crystal  space group  case  theory  remark  result
ruthenium aluminide  Pm-3m, cubic  atomic hydrogen adsorbed on the (110) surface, unreconstructed, with the step along [1-11], on the vicinal (5 4 -1) surface with terraces 10.9 Å wide, one H per 10.3 Å of step, with H in the terrace's middle, bonded to 1 Ru of the terrace  GGA-PBEsol  -  Δz above the unrelaxed top layer of the terrace 1.58 Å; nearest H–Ru separation 1.63 Å
hydroxylated α-cristobalite SiO2(101) (single silanols, 4.9 OH/nm²)  -  loss peak (mostly the bend of OH bonded to Hf and Si) in the infrared difference spectrum (after less before, reacting groups only, field normal to the surface, 20 cm-1 line width) of the step O-HfCl3* + H → O-HfCl2* + HCl (earlier: HfCl4 binds at O-H and loses Cl as HCl), 1.6 nm² cell  r²SCAN+rVV10  not checked against measurements; the product may have lower forms  IIR lost per cell (one line of equal height) 120 km/mol
hydroxylated m-HfO2(-111) with 2.3 terminal and 2.3 bridging OH groups per nm²  -  band of the antisymmetric C-H stretch of CH2 bonded to C and Si (mixed with the antisymmetric C-H stretch of CH2 bonded to two C; one mode per cell) at the reacting site after the step O-H* + Si(nPr)Cl3 → O-Si(nPr)Cl2* + HCl, 1.3 nm² cell  rev-vdW-DF2  the product may have lower forms  mean length of the bonds involved in the stretch 1.106 Å
CH3CH(CH3)NCHCH3* → CH3CH(CH3)NCCH3* + H* step on the (101) face of Al/Cu-terminated θ-CuAl2  -  -  rev-vdW-DF2  not checked against measurements  ΔEr (each adsorbed species calculated separately) 0.07 eV
amorphous In-Ga-O with In:Ga = 2:1  -  In atom (bonded to 6 O; 3.47 Å from the defect) at an O vacancy holding two H (charge +2; as one H on metal and a hydroxyl; the missing O was bonded to 1 In and 2 Ga; nearest metals Ga at 1.8 Å, Ga at 2.0 Å, In at 2.6 Å, In at 3.3 Å and In at 3.3 Å)  r²SCAN  such values missed their lab check, which had only other elements; a learned potential made the glass; includes a lasting rearrangement of the glass  ¹¹⁵In NQCC (C_Q) 267 MHz; η (EFG) 0.60
3C-SiC  F-43m  Ni on C's site, neutral  PBEsol (partly with r²SCAN force constants) + T-matrix  not checked against measurements; from a small supercell, whose images affect the defect strongly; the force constants are rough  lowest phonon scattering resonance frequency (sharp or broad) from phase-shift analysis 2.7 THz
gaseous SiFBr  -  name: bromofluorosilylene  binary-encounter-Bethe (BEB) theory on Hartree-Fock orbitals with an ωB97M-V threshold  this method missed its lab check  peak total electron-impact ionisation cross-section 7.70 Å²
elementary step CC(O)CHC(CF)O* → CC(O)CHC(C)O* + F* on the Al/Cu-terminated η2-CuAl(001) surface, with cell axes ordered b < c < a  -  -  rev-vdW-DF2  this method missed its lab check; the surface itself rearranges  activation energy from the adsorbed reactant 0.15 eV
free-standing (-111) slab of monoclinic (P21/c) ZrO2 with 6 cation layers  -  with 2 H2O taken up on each face, doped with 2 N for O and 1 O vacancy per 44 Å² cell, dopants in the outermost cation layer  r²SCAN on r²SCAN+rVV10 geometries  not checked against measurements  solution energy with NH3 consumed and H2O released 1.149 eV per N
beta-silicon nitride  -  tantalum interstitial, net spin 0 μB at charge -1 and 1 μB at charge -2, in a metastable form at charge -1  HSE06 + one-dimensional multiphonon theory  one charge is never the lowest (negative U); a lower electronic state was found; the same atoms are lower as another defect; other routes probably dominate; depends on where the coupling is taken; such values missed their lab check badly, and real capture can be far faster  direct MPE electron capture cross section at 300 K (initial charge -1) 1.1e-21 cm²; direct MPE electron capture cross section at 150 K (initial charge -1) 8.8e-23 cm²; direct MPE electron capture cross section at 450 K (initial charge -1) 5.9e-21 cm²; Cn (300 K, direct multiphonon capture, defect charge q = -1 before capture) 1.5e-14 cm³/s; Ea of the electron capture cross section around 300 K, defect initially in charge state -1 0.10 eV
Cu3Pt  Pm-3m, cubic  cleavage along the (100) plane, L12 structure, cut between atomic planes 1.84 Å apart, with Cu and Pt outermost on one side and Cu on the other  r²SCAN  -  rigid-body separation energy E_sep at a crack opening of 0.15 Å 0.094 J m⁻²; rigid-body separation energy E_sep at a crack opening of 0.3 Å 0.364 J m⁻²; rigid-body separation energy E_sep at a crack opening of 0.45 Å 0.718 J m⁻²; rigid-body separation energy E_sep at a crack opening of 0.6 Å 1.104 J m⁻²; rigid-body separation energy E_sep at a crack opening of 0.8 Å 1.610 J m⁻²; rigid-body separation energy E_sep at a crack opening of 1.05 Å 2.170 J m⁻²
CHC adsorbed on Si-terminated NbSi2(10-12) with 11.7 × 10¹⁴ atoms/cm² of predeposited Si  -  1.53 nm² cell  rev-vdW-DF2  the surface itself rearranges; the layer has a lower arrangement that the search missed  nearest surface Si distance from adsorbate C 1.93 Å; d(C–C) in the adsorbate 1.55 Å; C–H bond distance in the adsorbate 1.11 Å
gaseous BiI3  -  name: bismuth triiodide  binary-encounter-Bethe (BEB) theory on G0W0 levels//ωB97X-D3(BJ)  not checked against measurements  incident electron energy at maximum ionization cross section 50 eV
dissociation of adsorbed CH3OH into adsorbed CH3O and H on Cl-precovered Rh(211) (5.6 Cl atoms per nm²)  -  1.07 nm² cell  rev-vdW-DF2  this method missed its lab check on clean surfaces' barriers; any barrier to entering the layer is left out  apparent activation barrier, referenced to the gas-phase reactant 0.19 eV
amorphous In-Ga-Zn-O (In:Ga:Zn = 10:1:1)  -  O atom (neighbours In at 2.08 Å (which has 3 O), In at 2.12 Å (5 O), In at 2.26 Å (5 O), In at 2.52 Å (6 O); 2.87 Å from the defect) at an O vacancy (charge 0; the missing O was bonded to 4 In; nearest metals In at 1.4 Å, In at 2.1 Å, In at 2.2 Å, In at 2.5 Å and In at 3.8 Å), 1 eV broadening, energy scale calibrated to ZnO's measured peak  LAK with a full core hole on r²SCAN geometries  not checked against measurements; a learned potential made the glass; it may ionize in a larger cell  peak absorption cross section at the oxygen K edge (1st peak out of 3) 0.77 Mb; σ_peak (O K-edge, 2nd of 3 peaks) 0.95 Mb; peak absorption cross section σ_peak at the oxygen K edge (3rd peak out of 3) 0.66 Mb
wurtzite Zn0.67Mg0.33O with Se on 4.17% of the anion sites  -  stress-free, one quasi-random Zn32Mg16O46Se2 cell  GGA-PBEsol  not checked against measurements  a 3.275 Å; lattice constant c 5.223 Å